r2SCAN gives a Ga atom (bonded to 4 O; to 5 O without the defect; 2.42 Å from the defect) at an O vacancy holding one H (charge +1; as H on metal; the missing O was bonded to 3 In and 1 Ga; nearest metals In at 2.0 Å, In at 2.1 Å, Ga at 2.4 Å, In at 2.6 Å and In at 3.8 Å) in amorphous In-Ga oxide (In:Ga = 1:1) (remark: not checked against measurements; a learned potential made the glass; without the cell's charged background, about 0.2 eV higher per unit of positive charge; with the core hole its sign may differ) an initial-state gallium 1s core-electron binding energy minus its mean value in the film without defects of 0.32 eV and an initial-state chemical shift of the Ga 1s XPS binding energy from the same atom's defect-free value of 0.27 eV.

r2SCAN gives a Ga atom (bonded to 4 O; 3.74 Å from the defect) at interstitial H (charge +1; as a hydroxyl; nearest metals Ga at 2.5 Å, In at 2.9 Å, In at 2.9 Å, Ga at 3.0 Å and Ga at 3.2 Å) in amorphous indium gallium oxide with an atomic In:Ga ratio of 1:2 (remark: not checked against measurements; a learned potential made the glass; the structure isn't a minimum in HSE06; without the cell's charged background, about 0.2 eV higher per unit of positive charge; with the core hole its sign may differ) an initial-state gallium 1s core-electron binding energy minus its mean value in the film without defects of 0.39 eV and an initial-state chemical shift of the Ga 1s XPS binding energy from the same atom's defect-free value of 0.04 eV.

r2SCAN gives a Ga atom (bonded to 4 O; 3.44 Å from the defect) at interstitial H (charge -1; as H on metal; nearest metals Ga at 1.5 Å, Zn at 2.1 Å, Ga at 2.7 Å, Zn at 2.9 Å and Ga at 3.1 Å) in amorphous gallium zinc oxide with an atomic Ga:Zn ratio of 1:1 (remark: not checked against measurements; a learned potential made the glass; usually not the lowest form at this charge; without the cell's charged background, about 0.2 eV higher per unit of positive charge; with the core hole its sign may differ) an initial-state gallium 1s core-electron binding energy minus its mean value in the film without defects of -0.56 eV and an initial-state chemical shift of the Ga 1s XPS binding energy from the same atom's defect-free value of -0.23 eV.

r2SCAN gives a Ga atom (bonded to 4 O; 2.49 Å from the defect) at interstitial H (charge -1; as a hydroxyl; nearest metals Zn at 2.5 Å, Ga at 2.5 Å, Zn at 2.6 Å, Zn at 2.7 Å and Zn at 3.0 Å) in amorphous gallium zinc oxide with an atomic Ga:Zn ratio of 1:2 (remark: not checked against measurements; a learned potential made the glass; metals trap two of the electrons, and in HSE06 such forms are almost never as stable as charge +1; includes a lasting rearrangement of the glass; without the cell's charged background, about 0.2 eV higher per unit of positive charge; with the core hole its sign may differ) an initial-state gallium 1s core-electron binding energy minus its mean value in the film without defects of 0.23 eV and an initial-state chemical shift of the Ga 1s XPS binding energy from the same atom's defect-free value of 0.30 eV.

r2SCAN predicts that a Ga atom (bonded to 4 O; 3.07 Å from the defect) at an O vacancy (charge +2; the missing O was bonded to 3 Ga; nearest metals Ga at 1.6 Å, Ga at 2.1 Å, Ga at 2.2 Å, Ga at 3.1 Å and Ga at 3.3 Å) in amorphous form of Ga2O3 (remark: not checked against measurements; a learned potential made the glass; includes a lasting rearrangement of the glass; without the cell's charged background, about 0.2 eV higher per unit of positive charge; with the core hole its sign may differ) has an initial-state gallium 1s core-electron binding energy minus its mean value in the film without defects of -0.15 eV and an initial-state chemical shift of the Ga 1s XPS binding energy from the same atom's defect-free value of -0.13 eV.

r2SCAN gives a Ga atom (neighbours O at 1.83, 1.83, 1.85 and 1.89 Å; nearest metal Ga at 2.85 Å; 3.35 Å from the defect) at interstitial H (charge +1; as a hydroxyl; nearest metals Zn at 2.4 Å, Ga at 2.5 Å, Ga at 2.8 Å, Ga at 2.8 Å and Ga at 2.9 Å) in amorphous gallium zinc oxide with an atomic Ga:Zn ratio of 2:1 (remark: not checked against measurements; a learned potential made the glass; includes a lasting rearrangement of the glass; without the cell's charged background, about 0.2 eV higher per unit of positive charge; with the core hole its sign may differ) an initial-state gallium 1s core-electron binding energy minus its mean value in the film without defects of 0.30 eV and an initial-state chemical shift of the Ga 1s XPS binding energy from the same atom's defect-free value of 0.35 eV.

r2SCAN gives a Ga atom (bonded to 4 O and 1 H; to 4 O without the defect; 1.94 Å from the defect) at an O vacancy with one H 2.6 Å away (charge -1; as H on metal; the missing O was bonded to 3 In; the metals nearest to the vacant site are In at 1.5 Å, In at 2.0 Å, In at 2.3 Å, Ga at 3.1 Å and Zn at 3.2 Å) in amorphous multicomponent oxide with In, Ga and Zn cations in a mole ratio of 2:3:1 (remark: not checked against measurements; a learned potential made the glass; metals trap two of the electrons, and in HSE06 such forms are almost never as stable as charge +1; without the cell's charged background, about 0.2 eV higher per unit of positive charge; with the core hole its sign may differ) an initial-state gallium 1s core-electron binding energy minus its mean value in the film without defects of -0.22 eV and an initial-state chemical shift of the Ga 1s XPS binding energy from the same atom's defect-free value of -0.17 eV.

r2SCAN predicts that a Ga atom (bonded to 4 O; 3.70 Å from the defect) at an O vacancy with one H 4.8 Å away (charge -1; as H on metal; the missing O was bonded to 1 In and 2 Zn; the metals nearest to the vacant site are In at 1.4 Å, Zn at 2.0 Å, Zn at 2.5 Å, Zn at 3.1 Å and Zn at 3.3 Å) in amorphous In-Ga-Zn oxide (In:Ga:Zn = 1:1:2) (remark: not checked against measurements; a learned potential made the glass; metals trap two of the electrons, and in HSE06 such forms are almost never as stable as charge +1; without the cell's charged background, about 0.2 eV higher per unit of positive charge; with the core hole its sign may differ) has an initial-state gallium 1s core-electron binding energy minus its mean value in the film without defects of -0.07 eV and an initial-state chemical shift of the Ga 1s XPS binding energy from the same atom's defect-free value of -0.06 eV.

r2SCAN predicts that a Ga atom (bonded to 5 O; 3.84 Å from the defect) at an O vacancy (charge +2; the missing O was bonded to 1 In and 2 Ga; nearest metals Ga at 2.1 Å, Ga at 2.3 Å, In at 3.2 Å, In at 3.4 Å and Ga at 3.5 Å) in amorphous multicomponent oxide with In, Ga and Zn cations in a mole ratio of 1:2:1 (remark: not checked against measurements; a learned potential made the glass; the structure isn't a minimum in HSE06; includes a lasting rearrangement of the glass; without the cell's charged background, about 0.2 eV higher per unit of positive charge; with the core hole its sign may differ) has an initial-state gallium 1s core-electron binding energy minus its mean value in the film without defects of -0.27 eV and an initial-state chemical shift of the Ga 1s XPS binding energy from the same atom's defect-free value of 0.21 eV.

r2SCAN gives a Ga atom (bonded to 4 O; 3.19 Å from the defect) at interstitial H (charge -1; as H on metal; nearest metals In at 1.8 Å, In at 2.0 Å, Ga at 3.2 Å, Zn at 3.3 Å and Ga at 3.5 Å) in amorphous In-Ga-Zn oxide (In:Ga:Zn = 3:1:1) (remark: not checked against measurements; a learned potential made the glass; usually not the lowest form at this charge; without the cell's charged background, about 0.2 eV higher per unit of positive charge; with the core hole its sign may differ) an initial-state gallium 1s core-electron binding energy minus its mean value in the film without defects of 0.28 eV and an initial-state chemical shift of the Ga 1s XPS binding energy from the same atom's defect-free value of 0.03 eV.

r2SCAN predicts that a Ga atom (bonded to 4 O; 2.79 Å from the defect) at an O vacancy with one H 4.2 Å away (charge -1; as H on metal; the missing O was bonded to 2 In and 1 Zn; the metals nearest to the vacant site are In at 1.6 Å, In at 1.8 Å, Zn at 2.2 Å, Zn at 2.6 Å and In at 3.4 Å) in a-InGaZnO4 at a low density of 5.24 g/cm³ (remark: not checked against measurements; a learned potential made the glass; metals trap two of the electrons, and in HSE06 such forms are almost never as stable as charge +1; without the cell's charged background, about 0.2 eV higher per unit of positive charge; with the core hole its sign may differ) has an initial-state gallium 1s core-electron binding energy minus its mean value in the film without defects of -0.27 eV and an initial-state chemical shift of the Ga 1s XPS binding energy from the same atom's defect-free value of -0.18 eV.

r2SCAN gives a Ga atom (bonded to 4 O; 3.17 Å from the defect) at interstitial H (charge -1; as H on metal; nearest metals In at 2.0 Å, In at 2.0 Å, Zn at 2.6 Å, Zn at 3.0 Å and Ga at 3.2 Å) in amorphous multicomponent oxide with In, Ga and Zn cations in a mole ratio of 5:1:3 (remark: not checked against measurements; a learned potential made the glass; usually not the lowest form at this charge; without the cell's charged background, about 0.2 eV higher per unit of positive charge; with the core hole its sign may differ) an initial-state gallium 1s core-electron binding energy minus its mean value in the film without defects of 0.33 eV and an initial-state chemical shift of the Ga 1s XPS binding energy from the same atom's defect-free value of 0.12 eV.